Computed values

When rutile VO<sub>2</sub> (using the CrO<sub>2</sub> cell parameters) is calculated with SCAN, the density of states within about 0.2 eV of the Fermi level is 0.467 states/eV per atom, the spin polarisation near the Fermi level is 100 % and the largest spin moment on one atom is 1.104 μB. We ran HSE06 on MgRhSb (F-43m) and found that its energy of formation is -0.66 eV/atom. When Hf<sub>2</sub>WN (Immm) is calculated with r2SCAN+SOC, the energy of formation is -0.62 eV/atom. When Ti2Co (I4/mmm) (at 8 GPa) is calculated with r2SCAN+rVV10, the density of states within about 0.2 eV of the Fermi level is 0.731 states/eV per atom, the mean Fermi velocity is 3.565 10⁵ m/s, the spin polarisation near the Fermi level is -0.44 % and the largest spin moment on one atom is 1.094 μB.